| formula | space group | theory | result |
|---|---|---|---|
| Sm-type lithium | - | DFT-r2SCAN | L* (CIELAB colour) 98; CIELAB a* 0.00; CIELAB b* 0.00; C*_ab 0.00 |
| Ac2NpO8U | P-1, #2 | DFT-r2SCAN | density of states effective mass for electrons 11 m0; CB effective density of states at room temperature 9.1e+20 per cm³; CB1–CB2 separation within the CBM spin channel 0.00 eV; energy distance to the bottom of the conduction band of opposite spin 0.32 eV; hole mass 32 m0; density of states effective mass of holes 14 m0 |
| Ba2Cl8KMn | P-1, #2 | r²SCAN+U+rVV10 | ⟨q_Bader⟩(K) 0.89 e; ⟨q_Bader⟩(Ba) 1.62 e; ⟨q_Bader⟩(Mn) 1.59 e; ⟨q_Bader⟩(Cl) -0.71 e |
| cesium zinc phosphate (CsZnPO4) | Pnma, #62 | DFT-r2SCAN | theoretical energy band gap 4.8 eV |